Simulation summary

| Compound | Space group | System | Theory | Electronic density of states near the Fermi level (within about 0.2 eV) [states/eV per atom] | Fermi-surface average of v_F [10⁵ m/s] |
|---|---|---|---|---|---|
| SnAgLi₂ | Fm3̄m, no. 225 | on the lattice of Rh2AgSn | r2SCAN-L | 0.280 | 10.60 |